Simulation summary

formula  symmetry  system  theory  remark  result
α-quartz SiO2(0001) with 9.7 F per nm²  -  etch step (*O)2SiF2 + HF(g) + H2O(g) → (*O)SiF3 + *OH + H2O(g) (HF breaking the Si-O back bond, with H2O as the proton's relay), 1.44 nm² cell  transition-state theory on HSE06-D3(BJ)//r2SCAN+rVV10 with a CCSD(T) cluster correction  r2SCAN+rVV10 missed its lab check on barriers; a barrierless path may exist; the saddle may be that of another motion  log10 of the rate constant of crossing the barrier in s⁻¹ (from the adsorbed state, 25 °C) -5.1; log10 of the rate constant of crossing the barrier in s⁻¹ (from the adsorbed state, 250 °C) 1.5; log10 of the rate constant of crossing the barrier in s⁻¹ (from the adsorbed state, 600 °C) 4.9
cubic Y2O3  Ia-3  Ti on Y's site, on the Y site with 6 O neighbours at a mean 2.28 Å, net spin 1 μB at charge +2 and 0 μB at charge +1, in a metastable form at charge +1  DD-r2SCAN  the host itself traps this carrier about as well  transition level above valence band (+2/+1) 1.12 eV; transition level below conduction band (+2/+1) 5.69 eV
freestanding (001)-oriented monoclinic ZrO2 (P21/c) thin film with a thickness of 6 cation layers  -  2×1 cell, bare, doped with 1 Mg for Zr and 1 O vacancy per 54 Å² cell, dopants in the outermost cation layer  LDA on r2SCAN+rVV10 geometries  the same calculation in r2SCAN+rVV10 missed its lab check; the doped film is only metastable with the dopants in the middle  segregation energy from the film's middle (negative if favorable) -1.397 eV per Mg
bilayer of H-MoSTe (S-Mo-Te from the bottom) sliding from AbA BcB to AbA CaC stacking  -  sites lettered from the bottom, anions in capitals  optB86b-vdW  not checked against measurements; rough, as the gap is nearly or fully closed  change in the electrostatic potential step (vacuum above minus below) 36.1 mV; switchable 2D polarization (half the magnitude of the change in the vertical dipole per area) 0.160 pC/m
gaseous Te(NH2)(NEt2)  -  name: amido(diethylamido)tellurium  PBE0-D3(BJ)//ωB97X-D3(BJ)  not checked against measurements; the ion is at best metastable  adiabatic ionization energy 6.88 eV
initially bare Ru(10-10), after adsorbing 2.2 F per nm²  -  0.92 nm² cell  r2SCAN+rVV10  not fully relaxed; r2SCAN+rVV10's magnetism here may be an artefact  mean Bader charge before the modification (surface Ru bonded to 1 F of the added atoms) -0.04 e; mean Bader charge after the modification (surface Ru bonded to 1 F of the added atoms) 0.22 e; mean length of the intact back bonds to Ru before the modification (surface Ru bonded to 1 F of the added atoms) 2.627 Å; mean length of the intact back bonds to Ru after the modification (surface Ru bonded to 1 F of the added atoms) 2.647 Å
Al(CH3)2I adsorbed on Al-terminated D023-ZrAl3(110)  -  -  optB88-vdW//rev-vdW-DF2  the same calculation in rev-vdW-DF2 missed its lab check; some starts fell apart, so it may be short-lived  adsorption energy (negative if bound) -1.44 eV; formation energy (against Al(s), CH4(g), HI(g) and H2(g)) -1.37 eV
t-ZrO2:Tb (P42/nmc) with 12.5% Tb on the cation sublattice and 3.12% charge-compensating V_O on the O sublattice  -  stress-free, one quasi-random Zr28Tb4O62 cell  r2SCAN+rVV10  this method missed its lab check  mean static permittivity (at fixed strain) 35.8; lowest principal static permittivity (at fixed strain) 28.4; middle principal static permittivity (at fixed strain) 35.6; highest principal static permittivity (at fixed strain) 43.3
single H_Si defect 2.5 Å beneath the Si-terminated t-MoSi2(112) surface  -  H sits at the side of the vacancy, whose formation is included  rev-vdW-DF2  metastable, as a structure with a displaced host atom lies lower  height of H above the clean surface's top atoms -3.34 Å; displacement of H from the lattice site 1.11 Å; distance from H to the nearest Mo 1.86 Å; distance from H to the nearest Si 2.24 Å; Bader charge of H -0.29 e; largest displacement of a host atom 0.97 Å
sulfur–oxygen-vacancy complex in the vicinity of the Si(001)–HfO2 interface  -  0.3 Å into the amorphous HfO2 from interface 1, the upper (001) face of Si against HfO2  HISS  one site in one model; the defect moves or rebonds away from this site; a nearby site is lower; includes a wider rearrangement of the stack; not checked against measurements  binding energy (positive if bound) relative to a free S atom (Fermi level at the VBM of Si) 6.26 eV; binding energy (positive if bound) relative to a free S atom (Fermi level at mid-gap of Si) 4.85 eV
4H-CSi  -  Pt in an interstitial position, 4H polytype, charge -1, spin 1/2, about C1 symmetry, nucleus: Si with 4 C at 1.79 to 1.90 Å, 2.75 Å from the atom with the most spin  DD-PBE0 on HSE06 geometries  the isotropic part lacks core polarization  isotropic ²⁹Si hyperfine coupling a -42.1 MHz; axial ²⁹Si hyperfine coupling b (A∥ = a + 2b) -0.74 MHz
HfSi2  Cmcm  free-standing 1.3 nm diameter [100] nanowire, 30 atoms per repeat, as Hf10Si20  PBEsol on rescaled r2SCAN geometries  partly reconstructed from the ideal cut  density of states at the Fermi level 0.514 states/(eV atom)